Calculated properties

In2AlAs3 (space group P63mc), (10-10) surface, 10.9 Å film by DFT (LDA) → electron affinity 4.4 eV
tetragonal Ni3RuY2Si4 (space group P-4m2), nickel-site manganese (4-fold site), 1 in 12 by DFT-r2SCAN → substitution energy 0.6 eV
tetragonal CuZr4As (space group P4/mcc), copper-site palladium, 1 in 4 by DFT-r2SCAN → density of states within about 0.4 eV of the Fermi level 0.810 states/eV per atom
trigonal InSrGeH (space group P3m1), germanium-site tin, 1 in 9 by DFT-r2SCAN → lattice constant a 4.458 Å, lattice constant c 5.175 Å, mean distance from the doped site to its 3 nearest neighbours 2.776 Å, change in volume per atom 1.474 %